## In2PAs(11-20) slab (R3m), 6.4 Å film
HSE results
calculated band gap: 1.17 eV

## SrPtSi (P213), (001) surface, 9.7 Å film
WC results
remark: doubtful: it includes the strain energy of another functional's geometry
γ_surf: 1.39 J/m²